Simulation summary

Ru2CoPtAl4 (space group Cmmm, no. 65), neutral Ru-on-Pt antisite defect, 32 atoms per supercell by HISS -> average DOS within approximately ±0.4 eV of the Fermi level 0.229 states/eV per atom, DOS spin polarization near EF -12.17 %, net spin magnetization integrated over the cell 3.804 Bohr magnetons, largest atomic spin magnetic moment 1.519 Bohr magnetons
Si6C5Ge (space group P-4m2, no. 115) by DFT-PBEsol -> average DOS within approximately ±0.4 eV of the Fermi level 0.132 states/eV per atom